Calculated properties

| compound | case | theory | result |
|---|---|---|---|
| Hf(MeCp)2Me(OMe) adsorbed on α-cristobalite SiO2(101) with 4.9 single silanols per nm² | associative (non-dissociative) adsorption at 0.61 nm⁻² | r2SCAN+rVV10 | shortest donor-H-to-acceptor distance in O-H···O hydrogen bonds from the surface 1.59 Å; largest change in Hf-O bond length on adsorption 0.075 Å; largest change in Hf-C bond length on adsorption 0.034 Å; largest change in C-O bond length on adsorption 0.032 Å |
| MeNH2 adsorbed on β-Si3N4(0001) with 6.0 NH2 and 6.0 NH per nm² | associative (non-dissociative) adsorption at 0.67 nm⁻² | r2SCAN+rVV10 | shortest N-H···N hydrogen bond length, from the adsorbate's H to the acceptor 2.34 Å; largest change in N-H bond length on adsorption 0.005 Å; largest change in C-H bond length on adsorption 0.004 Å; largest change in C-N bond length on adsorption -0.003 Å |
| MeSH adsorbed on hydroxylated α-Al2O3(0001), with 15.3 bridging OH per nm² | associative (non-dissociative) adsorption at 0.73 nm⁻² | r2SCAN+rVV10 | smallest H-acceptor separation among adsorbate-donated S-H···O hydrogen bonds 1.95 Å; largest change in S-H bond length on adsorption 0.020 Å; largest change in S-C bond length on adsorption 0.005 Å; largest change in C-H bond length on adsorption 0.002 Å |